Computed values

Q: What does GGA-PBEsol give for CaAsPN4 [Cc, No. 9]?
A: The calculated smallest direct gap is 3.241 eV.

Q: What does HSE06 give for ordered AgGaSe0.5S0.5Te [C2, No. 5] (biaxial ε∥ = +1%, (001) plane)?
A: The calculated smallest direct gap is 1.360 eV, the energy relative to the unstrained cell is 1.227 meV/atom and the mean in-plane stress, positive in tension is 0.726 GPa.